clean Mo(110) vs. β-Si3N4(0001) bearing 6.0 OH/nm² and 6.0 NH/nm², initial uptake of MoCl5 after the inhibitor butanal (100 Pa; a layer with a one-molecule gap in each cell wherever it stays), precursor pressure of 10 Pa / transition-state theory on rev-vdW-DF2//r²SCAN+rVV10 (no better than guessing on published processes) (remark: this method missed its lab check on sticking probabilities; first steps on ideal surfaces, not a film's selectivity; the limits are for a further step that takes 1 s or no time; the slab has a lower form; this approach missed its lab check on selectivity; uptake on Mo(110) is rough; uptake on hydroxylated Si3N4 may be too high) / lower limit of log10 of the uptake rate on Mo(110) over that on hydroxylated Si3N4 (250 °C): 0.8 / lower limit of log10 of the uptake rate on Mo(110) over that on hydroxylated Si3N4 (400 °C): 0.6 / lower limit of log10 of the uptake rate on Mo(110) over that on hydroxylated Si3N4 (550 °C): -0.7 / upper limit of log10 of the uptake rate on Mo(110) over that on hydroxylated Si3N4 (250 °C): 6.5 / upper limit of log10 of the uptake rate on Mo(110) over that on hydroxylated Si3N4 (400 °C): 6.0 / upper limit of log10 of the uptake rate on Mo(110) over that on hydroxylated Si3N4 (550 °C): 5.5